ordered Cd0.25Zn0.75Te (P-43m); r²SCAN+rVV10; mean αL (1000 K): 8.2 10⁻⁶/K; mean αL (1300 K): 8.3 10⁻⁶/K
Cu2HgGeSe2S2 (Fmm2); r²SCAN + SOC (remark: The undoped crystal's own electrons and holes change the coefficient by 10 μV/K or more up to 10¹⁸ per cm³ at 300 K, up to 10¹⁹ at 600 K and up to 10²⁰ at 900 K, and the second set's often at heavier doping and lower temperature too. Those values, of which some even have their sign reversed, hang on the gap, and on giving electrons and holes the same relaxation time. r2SCAN usually makes a gap too narrow. HSE06 gives these bands a gap of 0.81 eV); σ/τ (undoped, 300 K): 0.036 ×10¹⁸ per Ω m s; σ/τ (undoped, 600 K): 0.60 ×10¹⁸ per Ω m s; σ/τ (undoped, 900 K): 1.9 ×10¹⁸ per Ω m s
alpha-CoI2 (P-3m1), at 300 K; r²SCAN+U+rVV10; lattice contribution to the thermal conductivity: 2.2 W/m·K; κ_lat without phonon-isotope scattering: 2.2 W/m·K; κL at 100 nm grain size: 1.8 W/m·K; lattice thermal diffusivity: 1.7 mm²/s; volumetric heat capacity at constant volume: 1.29 MJ/(m³ K); heat-capacity-weighted anharmonic phonon linewidth as a percentage of frequency: 3.7
MgNb2O6 (P21/c); DFT (r2SCAN); phonon contribution to the Helmholtz free energy (T = 50 K): 73 meV atom⁻¹; phonon contribution to the Helmholtz free energy (T = 100 K): 72 meV atom⁻¹; phonon contribution to the Helmholtz free energy (T = 200 K): 65 meV atom⁻¹; phonon contribution to the Helmholtz free energy (T = 298 K): 51 meV atom⁻¹; phonon contribution to the Helmholtz free energy (T = 600 K): -27 meV atom⁻¹; phonon contribution to the Helmholtz free energy (T = 1000 K): -184 meV atom⁻¹
DyAuPb (F-43m); r²SCAN + SOC (remark: The undoped crystal's own electrons and holes change the coefficient by 10 μV/K or more up to 10²⁰ per cm³ at 300 K, up to 10²⁰ at 600 K and up to 10²⁰ at 900 K, and the second set's often at heavier doping and lower temperature too. Those values, of which some even have their sign reversed, hang on the overlap, and on giving electrons and holes the same relaxation time. r2SCAN can close a real gap. In the DFT code and without spin-orbit coupling, HSE06 gives these bands no gap); 300 K thermoelectric power (TEP) without doping: -40 uV/K; 600 K thermoelectric power (TEP) without doping: -50 uV/K; 900 K thermoelectric power (TEP) without doping: -59 uV/K
Ba2(BO3)Br (P-3m1); DFT (r2SCAN); single-axis rms displacement u_rms (Ba, 298 K): 0.099 angstrom; single-axis rms displacement u_rms (B, 298 K): 0.092 angstrom; single-axis rms displacement u_rms (O, 298 K): 0.110 angstrom; single-axis rms displacement u_rms (Br, 298 K): 0.128 angstrom
HIO3 (P212121), holes; r²SCAN + SOC; 300 K Seebeck coefficient when doped to 1e+18 carriers per cubic centimeter: 683 uV/K; 300 K Seebeck coefficient when doped to 1e+19 carriers per cubic centimeter: 485 uV/K; 300 K Seebeck coefficient when doped to 1e+20 carriers per cubic centimeter: 292 uV/K; 300 K Seebeck coefficient when doped to 1e+21 carriers per cubic centimeter: 121 uV/K
CaYAgTe2Se (Cmcm), at 300 K; r²SCAN+rVV10; single-grain lattice thermal conductivity κl (a axis, 100 nm grain): 1.1 W/m·K; lattice thermal conductivity along the b axis within a single 100 nm grain: 0.62 W/m·K; intragrain lattice thermal conductivity along c for a grain size of 100 nm: 0.82 W/m·K